Compound	Symmetry	System	Functional	Result	expt.
D03 Fe$_{3}$Ge	-	Si$_{Ge}$ defect, 1/8 substitution	DFT-r2SCAN	lattice parameter along the a axis 5.732 Å; doped-site bond distance d$_{avg}$, averaged over the 8 nearest neighbours 2.447 Å; volumetric strain based on volume per atom -1.043 %	-
FeGeRuTi	F-43m, cubic	-	DFT-r2SCAN	lattice parameter along the a axis 5.907 Å	-
AgAu$_{3}$	Pmm2, orthorhombic	-	DFT-r2SCAN	lattice parameter along the a axis 2.882 Å; b 4.828 Å; length of lattice vector c 5.039 Å	-
BaPPd	P-6m2, hexagonal	-	DFT-r2SCAN	lattice parameter along the a axis 4.206 Å; length of lattice vector c 4.782 Å	-
Cu$_{4}$In$_{3}$Sn	Pmm2, orthorhombic	-	DFT-r2SCAN	lattice parameter along the a axis 3.526 Å; b 4.101 Å; length of lattice vector c 9.747 Å	-
GaIn$_{3}$PSb$_{3}$	P1, triclinic	-	DFT-r2SCAN	lattice parameter along the a axis 4.446 Å; b 7.649 Å; length of lattice vector c 7.725 Å	-
NbPd$_{2}$	Immm, orthorhombic	Mn$_{Pd}$ defect, 1/18 substitution	DFT-PBEsol	lattice parameter along the a axis 2.790 Å; b 3.919 Å; length of lattice vector c 8.355 Å; doped-site bond distance d$_{avg}$, averaged over the 12 nearest neighbours 2.765 Å; volumetric strain based on volume per atom -0.204 %	-
C$_{4}$Hf$_{8}$N$_{3}$	C2/m, monoclinic	-	DFT-r2SCAN	lattice parameter along the a axis 9.157 Å; b 9.179 Å; length of lattice vector c 6.480 Å	-
InSbTe3	Cm	-	r²SCAN+D3(BJ)	lattice parameter along the a axis 7.381 Å; b 4.267 Å; length of lattice vector c 10.24 Å; density ρ 6.375 g cm⁻³; average nearest-neighbor distance 2.968 Å; mean nearest-neighbour (NN) distance of tellurium for a coordination number of 3 2.995 Å	-
CrPd$_{6}$Sn	P4/mmm, tetragonal	-	DFT-r2SCAN	lattice parameter along the a axis 3.959 Å; length of lattice vector c 7.851 Å	-
Al$_{3}$Ni$_{2}$Y	P6/mmm, hexagonal	-	DFT-r2SCAN	lattice parameter along the a axis 8.983 Å; length of lattice vector c 4.040 Å	a = 9.02, c = 4.07 Å (HoNi2.6Ga2.4 type)
Br$_{6}$Li$_{2}$Pd	P-31m, trigonal	-	r²SCAN+D3(BJ)	lattice parameter along the a axis 6.481 Å; length of lattice vector c 6.261 Å	-